First-principles data

With Boltzmann equation in the hybrid HSE06, we obtain for MgSn2O5 (space group Cmcm) a share of the lattice thermal conductivity that is tunnelling between modes at 300 K by the Boltzmann equation in HSE06 of 3.00 %, a ratio of the best direction's lattice thermal conductivity to the worst's at 300 K by the Boltzmann equation in HSE06 of 1.26, a lattice thermal conductivity in HSE06 at 300 K in the worst direction of 9.70 W/(m K), a mean width of the phonons, as a share of their frequency, at 300 K by the Boltzmann equation in HSE06 of 2.40 % and a mean lattice thermal conductivity at 300 K by the Boltzmann equation in HSE06 of 11.01 W/(m K).
With DFT (r2SCAN), we obtain for BaIn2Ge2 (space group P-3m1) a ratio of the second-greatest to the greatest of the three principal plasma energies of 1, a share of sunlight that a flat surface absorbs of 52 %, a transmittance of daylight through a film 200 nm thick of 0.00 %, a plasmonic quality −ε1/ε2 at 555 nm of 0.00, a reflectance at 555 nm of 46 % and a contrast of the reflectance between polarisations at 555 nm of 6 points.
With r2SCAN with the coupling to phonons, we obtain for Pd3Al2 (space group I4/mmm) a Sommerfeld coefficient γ in r2SCAN, with any correction for spin-orbit coupling of 4.42 mJ/(mol K²).
Calculations on Al2CS (space group P-3m1) (temperature: 900, bands: hse06, carriers: holes, doping: 19) with r2SCAN's bands fitted to HSE06's (with spin-orbit coupling) yield a band gap of the bands used, in HSE06 with spin-orbit coupling of 3.36 eV.